First-principles data

cubic PbF2 (lead difluoride) (#225), Na dopant on a Pb site, 1 out of 8 by DFT (LDA) (remark: doubtful: it includes the strain energy of another functional's geometry) => substitution energy 0.79 eV